Compound  Space group  System  Functional  Result
PtSn2S4Se2  -  2D form  PBE  EA 4.8 eV
RbK5S6  Amm2  (100) in-plane biaxial strain of -3%  PBE+D3  mean atomic volume 30 Å³/atom